[HISS] WNi2 (space group C2/m): density of states within about 0.2 eV of the Fermi level = 0.459 states/eV per atom
[DFT (LDA)] Yb₄As₂O (space group I4/mmm, #139): calculated band gap = 0.00 eV